NdVO2N [Pna21, #33] | r2SCAN meta-GGA | formation energy per atom -2.62 eV atom⁻¹
lithium caesium sulphate (CsLiSO4) [P31c, #159] | r2SCAN meta-GGA | formation energy per atom -2.05 eV atom⁻¹
inverse spinel cupric ferrite [Imma, #74] | r2SCAN meta-GGA | formation energy per atom -1.28 eV atom⁻¹; vs expt.: CuFe2O4 (phase not stated): formation enthalpy -230.69 kcal/mol, or -1.4291 eV/atom (single crystal, 298 K)
Mn4FeCoGe4 [Pmm2] | r2SCAN meta-GGA | formation energy per atom -0.13 eV atom⁻¹